Q: What does r2SCAN on HSE06 geometries give for a vacant C site neighboring a Sc atom occupying a Si lattice site in 4H-SiC [#186] (4H polytype, charge 0, spin 1/2, on the hexagonal site of C and the quasi-cubic site of Si, about Cs symmetry, nucleus: Si with 3 C at 1.86 to 1.88 Å, with the most spin) (remark: the isotropic part lacks core polarization)?
A: The isotropic HFCC of ²⁹Si is -248 MHz and the axial spin-dipolar term b of the ²⁹Si A-tensor (A∥ = a<sub>iso</sub> + 2b) is -42.0 MHz.

Q: What does DD-PBE0 on HSE06 geometries give for a substitutional Se atom neighboring a substitutional In atom in Si (charge 0, spin 1/2, about C3v symmetry, nucleus: Si with 4 Si at 2.36 Å, 3.71 Å from the atom with the most spin, mean of 6 alike) (remark: probably depends on the cell's size; the isotropic part lacks core polarization)?
A: The isotropic HFCC of ²⁹Si is -16.1 MHz and the axial spin-dipolar term b of the ²⁹Si A-tensor (A∥ = a<sub>iso</sub> + 2b) is -0.81 MHz.